{"compound": "Ni_Ru substitution at the Σ3 (112)[1-10] STGB in CsCl-type RuAl", "system": "4.59 solute atoms/nm²", "method": "r2SCAN", "remark": "the solute's site lies off the boundary plane; the solute changed the boundary's structure", "minimum Ni-Al internuclear distance [Å]": 2.54, "minimum Ni-Ru internuclear distance [Å]": 2.57, "q_Bader(Ni solute) [e]": -0.75, "Δδn (normal expansion, relative to clean GB) [Å]": -0.08}
{"compound": "NiAl", "space_group": "Pm-3m, cubic", "system": "pure shear stress on the (110) plane in the [001] direction", "method": "r2SCAN", "remark": "past the first instability in r2SCAN", "minimum Ni–Al distance at maximum stress among atoms that are neighbors in the unstrained crystal [Å]": 2.35, "largest separation of initially neighbouring nickel and aluminum atoms at the highest stress reached [Å]": 2.87, "smallest nickel–nickel separation at maximum stress between atoms that were neighbours at zero strain [Å]": 2.74, "d_max(Ni–Ni) at peak stress over the neighbour pairs of the undeformed lattice [Å]": 3.03, "smallest aluminum–aluminum separation at maximum stress between atoms that were neighbours at zero strain [Å]": 2.74, "d_max(Al–Al) at peak stress over the neighbour pairs of the undeformed lattice [Å]": 3.03}